DFT results

a-Al3O3N, one triplet O2 molecule, at rest in the lowest-energy site of one cell, centered 2.18 Å from the nearest atom of the pristine glass, shortest contact O–Al 2.16 Å; r2SCAN+rVV10 (remark: a learned potential made the glass; the search can miss sites where the gas takes an electron or reacts; the gas is partly an ion, which semilocal DFT favours; another electronic state may be lower); Bader charge of the molecule: -0.32 e; share of the free molecule's spin that stays on it: 0.86; bond length in the molecule: 1.250 Å; largest displacement of an atom of the glass: 0.34 Å; strain energy of the glass: 0.39 eV